DFT results

We ran HSE on HfCrCuS₄ (space group P2₁/m) and found that its calculated bandgap energy is 0.00 eV. When C₁₈H₁₆B₂F₈N₄ (space group P1̄) is calculated with r2SCAN+rVV10, the N 2p orbital occupancy per atom is 3.1, the occupied N 2p band center relative to the valence band maximum is -4.79 eV, the F 2p orbital occupancy per atom is 5.6 and the occupied F 2p band center relative to the valence band maximum is -3.58 eV. When GaPdLaN (space group P4/nmm) is calculated with r²SCAN, the main component Vzz of the EFG tensor at La is -5.67 ×10²¹ V/m², the asymmetry parameter η of the La EFG tensor is 0.00, the unsigned quadrupole coupling constant (QCC) of La is 28.2 MHz, the highest NQR transition frequency for La is 6.05 MHz, the main component Vzz of the EFG tensor at Ga is -8.29 ×10²¹ V/m² and the asymmetry parameter η of the Ga EFG tensor is 0.00. We ran r²SCAN on Pd₂Mg₃La (space group P6/mmm) and found that its imaginary part of the interband dielectric function at 3 eV is 7.7 and its imaginary part of the interband dielectric function at 5 eV is 4.7.